First-principles data

rev-vdW-DF2 predicts that trigonal PtSSe$_3$Zr (space group P3m1) has a D(E) averaged from about 0.4 eV below to about 0.4 eV above E$_F$ of 0.150 states/eV per atom.